Simulation summary

Calculations on a sheet of W2O3I4 in C2/m (1 layer) with SCAN+rVV10 yield a work function of 4.9 eV.

With r2SCAN meta-GGA, we obtain for V₃PO₇ (112̄0) in R3m (12.0 Å film) an electron affinity of 4.0 eV.

Calculations on Cu substituting for Ni in NiWO4 in P2/c (1 in 4) with PBEsol+DMFT yield a largest lasting moment of a d shell in the paramagnet of 1.804 μB and a largest instantaneous moment of a d shell of 1.863 μB.

With r2SCAN meta-GGA, we obtain for LaAgCdP₂ in P3m1 a lattice constant a of 4.306 Å and a lattice constant c of 7.017 Å.

With rev-vdW-DF2, we obtain for a sheet of Hf3TiSe8 in R-3m (2 layers) an electron affinity of 5.5 eV.

Calculations on RhNi₄ in I4/mmm with HSE06 hybrid DFT (remark: doubtful: the run may have ended in a false, metastable or unconverged electronic or spin state) yield a net moment of 0.9 μB/atom.

Calculations on a substitutional gallium impurity at the germanium site (Ga_{Ge}) in Ti₃Ir₂Ge₃ in P6̄2m (1 in 9) with r2SCAN meta-GGA yield a substitution energy of 0.1 eV.

Calculations on a (110) surface slab of VRu (about 13 Å thick, with Pt for the outermost Ru) with DFT (PBEsol) yield a density of states within about 0.2 eV of the Fermi level of 1.086 states/eV per atom.

Calculations on a neutral platinum vacancy (V_{Pt}) (next to 4 Ga and 8 Pt) in NbPt₆Ga in P4/mmm (32-atom cell) with DFT-LDA yield a density of states within about 0.4 eV of the Fermi level of 0.480 states/eV per atom.

Calculations on a (0 0 1)-oriented surface of GeO₂ (germanium(IV) oxide) in C2/m (10.5 Å film) with r2SCAN meta-GGA yield an ionization energy of 8.7 eV.

With vdW-DF, we obtain for MoIr₄Cu₃Al₄ (1 0 0) in C2 (8.1 Å film) (remark: doubtful: it includes the strain energy of another functional's geometry) a surface energy of 1.9 J/m2.

Calculations on Fe substituting for Ru in 4H-BaRuO3 in P63/mmc (1 in 8) with r2SCAN meta-GGA yield a mean distance from the doped site to its 6 nearest neighbours of 2.027 Å.

Calculations on the (10-11) surface of Na2ThAs2 in P-3m1 (17.2 Å film) with DFT (PBEsol) (remark: doubtful: the gap is so narrow that the bands may be crossed or inverted) yield a theoretical band gap of 0.1 eV.

With PET-OMat-S (machine-learned potential), we obtain for a neutral boron vacancy (V_{B}) (4-fold site) in IrB₃ in P6̄m2 (72-atom cell, Ir-rich) a defect formation energy of 0.5 eV.

Calculations on Eu2Ti2O5 in P4/mmm with DFT (PBEsol) yield a lattice constant a of 3.901 Å, a lattice constant c of 7.322 Å, a density of 7.149 g/cm³, a mean distance to the nearest neighbour of 2.104 Å and a mean distance from Eu to its 8 nearest neighbours of 2.668 Å.

With SOGGA11, we obtain for Zn₂SnGeAs₄ in I4̄ a mean electron mass of 0.03 m_e.

Calculations on Mg₃RuPd₂Sn₃ (101̄0) in P6̄2m (19.7 Å film) with vdW-DF2 (remark: doubtful: it includes the strain energy of another functional's geometry) yield a surface energy of 0.6 J/m2.

With DFT (PBEsol), we obtain for LiAlS₂ (lithium aluminum disulfide) in R3m a lattice constant a of 3.503 Å, a lattice constant c of 19.40 Å, a density of 2.369 g/cm³, a mean distance to the nearest neighbour of 2.395 Å and a mean distance from Al to its 6 nearest neighbours of 2.427 Å.

With vdW-DF3-opt1, we obtain for AgZnInTe3 in Cm a theoretical band gap of 0.0 eV.

Calculations on B8 magnesium telluride (112̄0) (12.5 Å film) with r2SCAN meta-GGA yield an ionization energy of 6.0 eV.

Calculations on a neutral Ge vacancy (site 2 of 6) in PbSi5Ge6 in P3m1 (36-atom cell, from the pure elements) with HSE06 hybrid DFT (remark: doubtful: it includes the strain energy of another functional's geometry) yield a defect formation energy of -0.2 eV.

With r2SCAN meta-GGA, we obtain for CoRuP₂ in P2₁/m an energy of formation of -0.6 eV/atom.

With HSE06 hybrid DFT, we obtain for Fe₁₀Si (1 0 0) in C2/m (5.0 Å film) a work function of 4.0 eV.

With HSEsol, we obtain for a 2D sheet of HfTi₂Se₆ in P3̄1m (1 layer) (remark: doubtful: this k-mesh is coarse for a metal) an electron affinity of 5.2 eV.